Calculated properties

| Formula | Space group | Functional | Computed excess of the least direct gap over the band gap in LAK [eV] |
|---|---|---|---|
| Cd₇Te₆I₂ | P-4m2 | LAK | 0.00 |